Simulation summary

DFT (r2SCAN) predicts that hexagonal La-Zn-Pb compound La5ZnPb3 (P6_3/mcm) has a lattice constant a of 9.824 Å, a lattice constant c of 6.983 Å, a density of 7.862 g/cm³, a mean distance to the nearest neighbour of 3.274 Å, a shortest distance from Pb to its first shell of neighbours of 3.306 Å and a longest distance from Pb to its first shell of neighbours of 3.662 Å.
DFT (r2SCAN) gives orthorhombic Cr-Ir compound CrIr2 (Cmcm) a lattice constant a of 2.693 Å, a lattice constant b of 13.91 Å, a lattice constant c of 4.251 Å, a density of 18.20 g/cm³ and a mean distance to the nearest neighbour of 2.628 Å.